1. orthorhombic CBr4N2S3 (Pna21), external pressure of 2 GPa: rVV10 mean electron mass 3.53 electron masses
2. rhombohedral AgCo2Sb4 (R-3m): hybrid DFT (HSE06) lowest optical phonon at the zone centre (negative if imaginary) 61.19 cm⁻¹
3. tetragonal AlRu2Nb (P4/mmm), -1.5% biaxial (100) strain at constant perpendicular cell length: DFT (r2SCAN) density of states within about 0.2 eV of the Fermi level 0.281 states/eV per atom, mean Fermi velocity 4.818 10⁵ m/s, energy relative to the unstrained cell 12.74 meV/atom, mean in-plane stress, positive in tension -9.202 GPa
4. orthorhombic In2Au5Cu (Pmm2), -1% (010) biaxial strain: DFT (r2SCAN) longest distance from In to its first shell of neighbours 3.057 Å, strain normal to the (010) plane 1.714 %
5. orthorhombic CTe2 (Ibam), input structure in space group C2/c: hybrid DFT (HSE06) calculated band gap 0.7 eV
6. orthorhombic B7N3P3As (Imm2), external pressure of 12 GPa: hybrid DFT (HSE06) longest distance from P to its first shell of neighbours 1.875 Å, change in volume -4.722 %
7. monoclinic GaSb2Se (C2/m), input structure in space group P-1: hybrid DFT (HSE06) (remark: doubtful: it includes the strain energy of another functional's geometry) energy relative to the C2/m structure 10.60 meV/atom
8. tetragonal Ag5SbO4S (P4/nmm), with the lattice vectors of Ag5SbO4Se: hybrid DFT (HSE06) calculated smallest direct gap 1.337 eV
9. cubic SnRuLa3 (Pm-3m): optPBE-vdW density of states within about 0.2 eV of the Fermi level 0.599 states/eV per atom, shear modulus (Hill average) 25.34 GPa, Young's modulus (Hill average) 65.40 GPa, elastic constant C11 92.89 GPa, elastic constant C12 31.63 GPa, elastic constant C44 22.32 GPa
10. tetragonal CuSr2LiO4 (P4/mmm): evGW@r2SCAN calculated band gap 3.0 eV
11. Nb2VSi2 (P4/mbm): DFT (r2SCAN) density of states within about 0.2 eV of the Fermi level 0.675 states/eV per atom
12. tetragonal In3P2As (I-4m2): DFT (r2SCAN) calculated band gap 0.7 eV